Calculations on the reaction Rh(acac)(cod)* → Rh(cyclo[CH2CH2CHCHCH2CHCHCH])(acac)* + H* on Rh(211) precovered with 11.2 H per nm² (1.78 nm² cell, acac: acetylacetonate, cod: 1,5-cyclooctadiene) with harmonic transition-state theory on r2SCAN+rVV10//rev-vdW-DF2 (remark: the same calculation in rev-vdW-DF2 missed its lab check on clean surfaces' barriers; the slab's lower magnetic state isn't used; may be too fast, as any rise to the separated fragments isn't counted) yield a log10 of the forward rate constant in s⁻¹ (200 °C) of 3.2, a log10 of the forward rate constant in s⁻¹ (300 °C) of 4.9 and a log10 of the forward rate constant in s⁻¹ (400 °C) of 6.2.
With harmonic transition-state theory on r2SCAN+rVV10//rev-vdW-DF2, we obtain for the reaction Ru(EtCp)(dmpd)* → Ru(CH3C(CH2)CHC(CH2)CH2)(EtCp)* + H* on Ru(10-15) precovered with 1.2 (EtCp) per nm² (1.69 nm² cell, dmpd: 2,4-dimethylpentadienyl) (remark: the same calculation in rev-vdW-DF2 missed its lab check on clean surfaces' barriers; may be too fast, as any rise to the separated fragments isn't counted) a log10 of the forward rate constant in s⁻¹ (200 °C) of 7.3, a log10 of the forward rate constant in s⁻¹ (300 °C) of 8.2, a log10 of the forward rate constant in s⁻¹ (400 °C) of 8.9 and a log10 of the reaction probability per collision from the gas (300 °C, if the layer doesn't block it) of 0.0.
With harmonic transition-state theory on optB88-vdW//rev-vdW-DF2, we obtain for the elementary step H$_2$O$_2$* → 2OH* on the Pt(111) surface (remark: the same calculation in rev-vdW-DF2 missed its lab check on barriers) a log10 of the forward rate constant in s⁻¹ (200 °C) of 11.1, a log10 of the forward rate constant in s⁻¹ (300 °C) of 11.3, a log10 of the forward rate constant in s⁻¹ (400 °C) of 11.5, a log10 of the backward rate constant in s⁻¹ (300 °C, per site at unit coverages) of -1.4 and a log10 of the reaction probability per collision from the gas (300 °C) of -0.2.
With harmonic transition-state theory on rev-vdW-DF2, we obtain for the reaction Ir(C2H4)(acac)* → Ir(acac)* + C2H4* on Ir(100) (acac: acetylacetonate) (remark: this method missed its lab check on barriers) a log10 of the forward rate constant in s⁻¹ (200 °C) of -0.5, a log10 of the forward rate constant in s⁻¹ (300 °C) of 1.8, a log10 of the forward rate constant in s⁻¹ (400 °C) of 3.5 and a log10 of the backward rate constant in s⁻¹ (300 °C, per site at unit coverages) of 1.9.